Simulation summary

PBEsol predicts that the (001) monoclinic TiNb$_{10}$ surface in C2/m, No. 12 (film thickness 6.2 Å) has a work function Φ of 3.9 eV.